First-principles data

We ran r²SCAN on r²SCAN+rVV10 geometries on a Pca2_1 ZrO2 (111) slab in vacuum (5 cation layers) (c as the polar axis, biaxial strain of -3%, OH⁻/H⁺ adsorbed on the positive/negative polar surfaces, 1 each per 43 Å²) (remark: not checked against measurements; sensitive to the arrangement of H) and found that its vacuum level at the polarization's positive face minus that at its negative face is -0.07 eV.
We ran HSE06 on r²SCAN+rVV10 geometries on a free-standing (001) film of 6 cation layers cut from polar orthorhombic (Pca21) Hf0.5Zr0.5O2 (polar axis c, Hf and Zr in alternate planes, with 1 HCl taken up on each face per 26 Å² cell, faces named by its polarization as cut) (remark: not checked against measurements; the film left that phase as it relaxed, and what it became depends on the search; sensitive to the arrangement of H) and found that its vacuum level at the polarization's positive face minus that at its negative face is 0.00 eV.
When a Pca2_1 HfO2 (101) slab in vacuum (8 cation layers) (polarization along c, NH3 adsorbed on both sides, 3 per side per 36 Å² surface cell) is calculated with PBEsol on r²SCAN+rVV10 geometries (remark: not checked against measurements; it may have no barrier to the lower form; some molecules are loosely bound and turn easily; sensitive to the arrangement of H; only metastable), the vacuum level at the polarization's positive face minus that at its negative face is -2.29 eV.